BaV2O6 in C222, electrons
functional: r2SCAN+SOC
thermoelectric power (TEP) at 600 K with doping of 1e+18 per cubic centimetre: -759 uV/K
thermoelectric power (TEP) at 600 K with doping of 1e+19 per cubic centimetre: -560 uV/K
thermoelectric power (TEP) at 600 K with doping of 1e+20 per cubic centimetre: -363 uV/K
thermoelectric power (TEP) at 600 K with doping of 1e+21 per cubic centimetre: -167 uV/K